First-principles data

formula & system & functional & electronic density of states near the Fermi level (within about 0.2 eV) [states/eV per atom] \\
\hline
TiV2C2 & (11-20)-oriented slab, ~7 Å thick, indexed on the ordered crystal's axes & DFT (LDA) & 0.686 \\